Formula  System  Method  Remark  Isotropic ¹¹B hyperfine coupling a [MHz]  Axial ¹¹B hyperfine coupling b (A∥ = a + 2b) [MHz]
hexagonal BN  defect pair of Be on the B site and C on the B site, at the measured lattice, charge -1, spin 1/2, about Cs symmetry, nucleus: B with 3 N at 1.41 to 1.48 Å, 2.47 Å from the atom with the most spin  r2SCAN on HSE06 geometries  in a test radical the isotropic part was over 25% off the all-electron value  12.0  5.70